r²SCAN gives orthorhombic Y5Au2Si2(100) surface (space group Cmce, #64) a surface formation energy of 1.15 J m⁻².
r²SCAN gives the (102) surface of defect chalcopyrite HgGa2Te4 (space group I-4) a surface formation energy of 0.34 J m⁻².
r²SCAN predicts that the (102) surface of AgZn2InS4 (space group I-42m) has a surface formation energy of 0.49 J m⁻².
r²SCAN gives the (20-1) surface of Ho5SiSe5 (space group C2/m) a surface formation energy of 0.66 J m⁻².
r²SCAN gives hexagonal CaLaZn10(11-20) surface (space group P6/mmm, #191) a surface formation energy of 1.13 J m⁻².
r²SCAN predicts that tetragonal HgBeSi2N4(121) surface (space group I-4, #82) (remark: may be polar) has a surface formation energy of 1.78 J m⁻².
r2SCAN+rVV10 gives monoclinic Sr3Al2As4(201) surface (space group C2/c, #15) a surface formation energy of 0.78 J m⁻².
r²SCAN predicts that orthorhombic Sr2Ni5Zn5(111) surface (space group Cmmm, #65) (spin-paired calculation) has a surface formation energy of 1.16 J m⁻².
r2SCAN+rVV10 predicts that rhombohedral GdBiTe3(11-20) surface (space group R3m, #160) has a surface formation energy of 0.71 J m⁻².
r²SCAN gives tetragonal LaPt2Si2(111) surface (space group P4/nmm, #129) a surface formation energy of 1.33 J m⁻².
r2SCAN+rVV10 gives orthorhombic PbZrS3(101) surface (space group Pnma, #62) a surface formation energy of 0.41 J m⁻².
r2SCAN+rVV10 predicts that hexagonal ordered W0.75Mo0.25Se2(0001) surface (space group P-6m2, #187) has a surface formation energy of 0.20 J m⁻².
r²SCAN predicts that the (112) surface of La2Pt4ZnSi3 (space group P-4m2) has a surface formation energy of 1.16 J m⁻².
r²SCAN gives orthorhombic TiW2Ge6(130) surface (space group C222, #21) a surface formation energy of 1.29 J m⁻².
r²SCAN gives trigonal barium silicide(01-11) surface (space group P-3m1, #164) a surface formation energy of 0.51 J m⁻².
r²SCAN predicts that orthorhombic KCuHfS3(010) surface (space group Cmcm, #63) has a surface formation energy of 0.33 J m⁻².